Computed values

DFT (r2SCAN) predicts that the (10-10) surface of In3Ag2RhLa3 [P-62m] (13.0 Å thick layer) has a ⟨dNN⟩ of 2.865 Å, a geometric slab thickness excluding atomic radii of 11.48 Å and a minimum nearest-neighbour distance of 2.583 Å.
DFT (r2SCAN) gives the (010) surface of MoNiSi [Pnma] (9.0 Å film) a ⟨dNN⟩ of 2.326 Å, a geometric slab thickness excluding atomic radii of 7.463 Å and a minimum nearest-neighbour distance of 2.225 Å.
DFT (r2SCAN) gives the (110) surface of SnZn2Mg3 [P4/mmm] (11.7 Å thick layer) a ⟨dNN⟩ of 2.876 Å, a geometric slab thickness excluding atomic radii of 9.670 Å and a minimum nearest-neighbour distance of 2.792 Å.
DFT (r2SCAN) gives the (010) surface of FeNb8 [Fmmm] (4.8 Å thick layer) a ⟨dNN⟩ of 2.558 Å, a geometric slab thickness excluding atomic radii of 3.043 Å and a minimum nearest-neighbour distance of 2.449 Å.
hybrid DFT (HSE06) predicts that the (010) surface of Zn2Mg2S3Te [Cm] (8.0 Å thick layer) has a ⟨dNN⟩ of 2.366 Å, a geometric slab thickness excluding atomic radii of 7.267 Å and a minimum nearest-neighbour distance of 2.274 Å.
DFT (PBEsol) gives the (101) surface of Ga5PdRh4 [P4/mmm] (11.6 Å thick layer) a ⟨dNN⟩ of 2.534 Å, a geometric slab thickness excluding atomic radii of 10.84 Å and a minimum nearest-neighbour distance of 2.436 Å.
DFT (PBEsol) gives the (100) surface of InPt2Pu2 [P4/mbm] (7.6 Å thick layer) (remark: not the ground state) a ⟨dNN⟩ of 2.821 Å, a geometric slab thickness excluding atomic radii of 6.198 Å and a minimum nearest-neighbour distance of 2.788 Å.
DFT (r2SCAN) gives the (100) surface of TaSr2O4 [I4/mmm] (6.0 Å thick layer) a ⟨dNN⟩ of 2.120 Å, a geometric slab thickness excluding atomic radii of 3.985 Å and a minimum nearest-neighbour distance of 1.967 Å.
HSE06+D3 predicts that a 2D slab of Sb2SeTe2 [P21/m] (number of layers: 3) has a ⟨dNN⟩ of 2.827 Å, a thickness excluding van der Waals radii of 27.92 Å and an average layer spacing d_avg of 10.19 Å.
DFT (r2SCAN) predicts that the (110) surface of Hf8C2N3 [C2/m] (11.0 Å thick layer) has a ⟨dNN⟩ of 2.205 Å, a geometric slab thickness excluding atomic radii of 9.375 Å and a minimum nearest-neighbour distance of 2.127 Å.
DFT (r2SCAN) gives the (100) surface of Sn2YMg [I4/mmm] (6.8 Å thick layer) a ⟨dNN⟩ of 3.266 Å, a geometric slab thickness excluding atomic radii of 4.785 Å and a minimum nearest-neighbour distance of 3.251 Å.
hybrid DFT (HSE06) gives the (111) surface of Cs2ThCl6 [Fm-3m] (6.2 Å film) a ⟨dNN⟩ of 2.891 Å, a geometric slab thickness excluding atomic radii of 2.997 Å and a minimum nearest-neighbour distance of 2.682 Å.
DFT (r2SCAN) predicts that the (100) surface of IrTi2Si2 [P4/mbm] (6.1 Å thick layer) has a ⟨dNN⟩ of 2.474 Å, a geometric slab thickness excluding atomic radii of 5.078 Å and a minimum nearest-neighbour distance of 2.346 Å.
DFT (r2SCAN) gives the (010) surface of Zn2CdS3 [Cc] (17.6 Å thick layer) a ⟨dNN⟩ of 2.343 Å, a geometric slab thickness excluding atomic radii of 16.04 Å and a minimum nearest-neighbour distance of 2.244 Å.
DFT (r2SCAN) predicts that the (10-11) surface of Ta12Cr [R-3m] (9.2 Å film) has a ⟨dNN⟩ of 2.676 Å, a geometric slab thickness excluding atomic radii of 8.353 Å and a minimum nearest-neighbour distance of 2.508 Å.
DFT (r2SCAN) predicts that the (110) surface of La5Au [P4/mmm] (10.5 Å film) has a ⟨dNN⟩ of 3.323 Å, a geometric slab thickness excluding atomic radii of 8.099 Å and a minimum nearest-neighbour distance of 3.079 Å.
DFT (PBEsol) predicts that a (10-10)-oriented film of SnAgY (≈8 Å thick, Ag → Zn substitution at the outermost Ag sites) has a ⟨dNN⟩ of 2.862 Å, a thickness excluding van der Waals radii of 6.744 Å and a separation between a replacement atom and the closest atom in the rest of the thin film of 2.740 Å.
DFT (r2SCAN) predicts that the (100) surface of Ag2Zr [I4/mmm] (3.5 Å thick layer) has a ⟨dNN⟩ of 2.811 Å, a geometric slab thickness excluding atomic radii of 1.615 Å and a minimum nearest-neighbour distance of 2.810 Å.
DFT (r2SCAN) predicts that the (10-10) surface of Ag2PtMg6 [P-3m1] (16.2 Å thick layer) has a ⟨dNN⟩ of 2.727 Å and a minimum nearest-neighbour distance of 2.616 Å.
DFT (PBEsol) gives the (100) surface of Pt2FeW [I4/mmm] (3.8 Å thick layer) a ⟨dNN⟩ of 2.534 Å, a geometric slab thickness excluding atomic radii of 1.956 Å and a minimum nearest-neighbour distance of 2.454 Å.
DFT (PBEsol) predicts that the (110) surface of MnCo3Ga4 [P4/mmm] (5.9 Å film) has a ⟨dNN⟩ of 2.435 Å, a geometric slab thickness excluding atomic radii of 4.360 Å and a minimum nearest-neighbour distance of 2.380 Å.
hybrid DFT (HSE06) predicts that the (100) surface of Ga5P2Sb3 [Imm2] (4.1 Å film) has a ⟨dNN⟩ of 2.400 Å, a geometric slab thickness excluding atomic radii of 3.396 Å and a minimum nearest-neighbour distance of 2.295 Å.
DFT (r2SCAN) predicts that the (100) surface of Ag5Zr [C2/m] (13.1 Å thick layer) has a ⟨dNN⟩ of 2.892 Å, a geometric slab thickness excluding atomic radii of 11.79 Å and a minimum nearest-neighbour distance of 2.867 Å.
DFT (PBEsol) predicts that a (111)-oriented film of Rh3Ta (≈11 Å thick, Rh → Pd substitution at the outermost Rh sites) has a ⟨dNN⟩ of 2.651 Å, a thickness excluding van der Waals radii of 8.995 Å and a separation between a replacement atom and the closest atom in the rest of the thin film of 2.712 Å.
DFT (PBEsol) predicts that the (100) surface of Co3Pt3Ni2 [Immm] (7.3 Å film) has a ⟨dNN⟩ of 2.476 Å, a geometric slab thickness excluding atomic radii of 5.534 Å and a minimum nearest-neighbour distance of 2.418 Å.
DFT (r2SCAN) gives the (001) surface of Y2AgSe [Cmcm] (6.2 Å film) a ⟨dNN⟩ of 2.844 Å, a geometric slab thickness excluding atomic radii of 4.342 Å and a minimum nearest-neighbour distance of 2.765 Å.
DFT (r2SCAN) gives the (001) surface of AlCu3Ag2 [P2/m] (13.1 Å thick layer) a ⟨dNN⟩ of 2.566 Å, a geometric slab thickness excluding atomic radii of 11.13 Å and a minimum nearest-neighbour distance of 2.507 Å.
hybrid DFT (HSE06) predicts that the (100) surface of Ga5As3Sb2 [I-4m2] (6.2 Å film) has a ⟨dNN⟩ of 2.502 Å, a geometric slab thickness excluding atomic radii of 4.843 Å and a minimum nearest-neighbour distance of 2.453 Å.
DFT (PBEsol) predicts that the (11-20) surface of Ni2RhBa2 [R-3m] (8.5 Å thick layer) has a ⟨dNN⟩ of 2.518 Å, a geometric slab thickness excluding atomic radii of 7.043 Å and a minimum nearest-neighbour distance of 2.395 Å.
DFT (PBEsol) predicts that a (110) film of EuIn4 (about 9 Å thick, with Sn for the outermost In) has a ⟨dNN⟩ of 2.988 Å, a thickness excluding van der Waals radii of 7.927 Å and a separation between a replacement atom and the closest atom in the rest of the thin film of 2.892 Å.
DFT (PBEsol) gives a (110) film of W5As4 (about 14 Å thick, with Sb for the outermost As) a ⟨dNN⟩ of 2.548 Å, a thickness excluding van der Waals radii of 12.51 Å and a separation between a replacement atom and the closest atom in the rest of the thin film of 2.825 Å.
DFT (r2SCAN) gives the (001) surface of CuAg5Au6 [Immm] (18.2 Å thick layer) a ⟨dNN⟩ of 2.819 Å, a geometric slab thickness excluding atomic radii of 16.44 Å and a minimum nearest-neighbour distance of 2.753 Å.